a Ga vacancy near the interface of SiO2 on the polar faces of GaN, 0.6 Å into the GaN from interface 1, the Ga face, (0001), of GaN against SiO2, at a site bonded to 3 N + 1 O | DFT-HSE06 (remark: one site in one model; a metastable level; includes a wider rearrangement of the stack; the carrier is trapped on other atoms nearby; not converged with the cell's size; this method missed its lab check; includes rebonding) | position of the vertical +2 → +3 level above the top of the valence band of GaN -0.03 eV | Franck-Condon shift in the final state of the +2 → +3 charge transition 1.46 eV | ΔQ between the relaxed geometries of charge states +3 and +2 7.8 amu^½ Å